HfB [#63] by HSEsol => DOS near E_F (about ±0.2 eV) 0.324 states/eV per atom, ⟨v_F⟩ 6.509 10⁵ m/s
In5AlAs3Sb3 (0 1 0) surface [#38], 8.6 Å thick film by HSE06 hybrid DFT => work function Φ 4.4 eV
FeRhPd (1 0 0) surface [#129], 6.7 Å thick film by TM => DOS near E_F (about ±0.2 eV) 1.047 states/eV per atom, DOS spin polarization near E_F -17.08 %, largest local spin magnetic moment μ_spin 3.129 μB
W5As4 [#87] by PET-MAD-S 1.6 (machine-learned potential) => K_0 169 GPa
Ga2Te3Se2 [#12] by r2SCAN+D3(BJ) => heat of formation -0.4 eV atom⁻¹
InGa6P7 [#44], neutral vacant P site (site 3 of 4), vs. pure elements, 28 atoms/cell by r2SCAN meta-GGA => ΔE_f 3.2 eV
SrZnO2 (0 1 0) surface [#33], 10.8 Å thick film by HSE06 hybrid DFT => electron affinity (EA) 1.5 eV
Rh2Pt [#139], neutral vacant Rh site, 27-atom simulation cell by DFT (PBEsol) => DOS near E_F (about ±0.4 eV) 1.450 states/eV per atom
Mg3SSe2 [#71] by DFT (PBEsol) => heat of formation -1.3 eV atom⁻¹
pyrite-type SiN2, Sb on the Si site, 1 of 8 replaced by DFT (PBEsol) => net magnetic moment of the simulation cell (spin only) 0.983 μB, largest local spin magnetic moment μ_spin 0.143 μB
full-Heusler FeCo2Ge, Ti on the Ge site, 1 of 8 replaced by r2SCAN meta-GGA => net magnetic moment of the simulation cell (spin only) 47.91 μB, largest local spin magnetic moment μ_spin 3.155 μB
Pd3Se4 [#141], Te on the Se site, 1 of 16 replaced by r2SCAN+SOC => DOS near E_F (about ±0.4 eV) 0.498 states/eV per atom
BaPdO3 (1 1 0) surface [#12], 9.7 Å thick film by HISS+SOC => electron affinity (EA) 1.6 eV
Nb2TaW6 [#12] by DFT (PBEsol) => cell volume per atom 16 A^3/atom
BaSrCuSi2O7 [#4] by r2SCAN meta-GGA => arithmetic mean of the Voigt and Reuss shear moduli 44.56 GPa, VRH Young's modulus 115.5 GPa, largest local spin magnetic moment μ_spin 0.702 μB, excess enthalpy over a mechanical mixture of P-421m Ba2CuSi2O7 and P-421m Sr2CuSi2O7 -0.900 meV atom⁻¹, Hill-averaged Poisson ratio 0.296, isotropic aggregate V_P 5.945 km/s
Pt2Al3 [#164], Ru on the Pt site, 1 of 18 replaced by HSE06 hybrid DFT => DOS near E_F (about ±0.4 eV) 0.184 states/eV per atom